DFT results

- ordered In0.25Al0.75As [Pmm2]: LDA atomic volume 23.5 Å^3/atom
- Ag2PtRh2Pd [C2/m]: r²SCAN atomic volume 15.3 Å^3/atom
- CsRbMn2Br6 [P-6m2]: SevenNet-l3i5 (machine-learned potential) (remark: not the ground state) atomic volume 34.1 Å^3/atom
- Au3BaGe [P4/nmm]: r²SCAN atomic volume 23.4 Å^3/atom
- BiScZrLa2Sb [Imm2]: HSE06 atomic volume 29.0 Å^3/atom
- Ag5Au4 [I4/mmm]: r²SCAN atomic volume 17.4 Å^3/atom
- VZrHf5Sb2 [Amm2]: PBEsol atomic volume 20.6 Å^3/atom
- ordered GaP0.8As0.2 [I-4m2]: r²SCAN atomic volume 20.7 Å^3/atom
- BaLi2SiSTeSe2 [Cm]: PBEsol atomic volume 25.3 Å^3/atom
- Al3Rh [Pnma]: PET-OMat-S (machine-learned potential) atomic volume 16.0 Å^3/atom
- Co4Ir [I4/m]: PBEsol atomic volume 11.0 Å^3/atom
- Mo2Sn2Se7S [Pm]: r²SCAN+rVV10 atomic volume 23.3 Å^3/atom